{"formula": "tetragonal CaGaSn2", "sg": "P4/mmm", "xc": "r2SCAN", "hyperbolic spectral bandwidth Δ(ħω) [eV]": 0.00, "average interband dielectric loss factor ε″ over the 800–2500 nm band": 48}
{"formula": "Gd2CI", "sg": "P63/mmc", "xc": "r2SCAN", "iodine 5p occupation number per atom": 5.2, "centroid of the occupied I 5p PDOS (E_F = 0) [eV]": -5.49}
{"formula": "monoclinic PbBr3", "sg": "C2/m", "xc": "HSE06", "calculated smallest valence-to-conduction band separation at the same k-point [eV]": 2.67, "calculated energy gap including spin-orbit interaction [eV]": 2.48, "calculated minimum direct band gap with spin-orbit coupling [eV]": 2.56}
{"formula": "monoclinic Li3ScRh2O6", "sg": "C2/m", "xc": "r2SCAN", "Pugh's ratio B/G": 2.07, "longitudinal sound velocity [km/s]": 6.21, "shear wave velocity [km/s]": 3.37, "average sound velocity [km/s]": 3.76, "θ_Debye [K]": 528, "minimum phonon thermal conductivity [W/mK]": 1.6}
{"formula": "HoH3", "sg": "P-3c1", "xc": "r2SCAN", "remark": "4f levels left out", "calculated band-gap energy [eV]": 0.00}
{"formula": "orthorhombic SmRhGe", "sg": "Pnma", "xc": "r2SCAN", "average interband dielectric loss factor ε″ over the 800–2500 nm band": 30}
{"formula": "orthorhombic Sc6CuZn5", "sg": "Cmmm", "xc": "r2SCAN", "PDOS(E_F) of scandium 3d orbitals per eV per atom of Sc": 1.10, "PDOS(E_F) of copper 3d orbitals per eV per atom of Cu": 0.16, "PDOS(E_F) of zinc 3d orbitals per eV per atom of Zn": 0.018}
{"formula": "orthorhombic RbIn(SeO3)2", "sg": "Pnma", "xc": "r2SCAN", "m_e*[010] [m_0]": 0.41, "electron effective mass along a [m_0]": 0.47, "electron effective mass along c [m_0]": 0.72}
{"formula": "Bi3AsS3", "sg": "P21/m", "xc": "r2SCAN+rVV10", "electron effective mass at 2° from the normal to the ab plane [m_0]": 0.42, "electron effective mass perpendicular to that direction [m_0]": 0.13}
{"formula": "trigonal Ta3V8Mo", "sg": "P3m1", "xc": "r2SCAN", "shear elastic modulus [GPa]": 74.3, "Young's modulus (Y) [GPa]": 200, "Poisson ratio (ν)": 0.35, "mass per unit volume [g/cm3]": 9.83, "K [GPa]": 215, "universal anisotropy index A^U": 0.06}
{"formula": "hexagonal Zr3PdPt2Zn3", "sg": "P-62m", "xc": "r2SCAN", "bulk modulus K [GPa]": 152}
{"formula": "tetragonal GdYbRh2B2N2", "sg": "P4mm", "xc": "r2SCAN", "Fermi-level DOS including spin-orbit effects [per eV per atom]": 0.81}
{"formula": "La5Al2Sn5", "sg": "C2/m", "xc": "r2SCAN", "ΔH_f [eV/atom]": -0.77}
{"formula": "LaNiZr2N4", "sg": "Cmcm", "xc": "r2SCAN", "PDOS(E_F) of lanthanum 5d orbitals per eV per atom of La": 0.078, "PDOS(E_F) of lanthanum 4f orbitals per eV per atom of La": 0.050, "PDOS(E_F) of nickel 3d orbitals per eV per atom of Ni": 0.97, "PDOS(E_F) of zirconium 4d orbitals per eV per atom of Zr": 0.077, "PDOS(E_F) of nitrogen 2p orbitals per eV per atom of N": 0.16}
{"formula": "Y6C2PTe3", "sg": "C2/m", "xc": "r2SCAN", "Fermi-level DOS including spin-orbit effects [per eV per atom]": 0.24}
{"formula": "triclinic PdPt4Zn", "sg": "P-1", "xc": "r2SCAN", "N(E_F) [per eV per atom]": 1.02}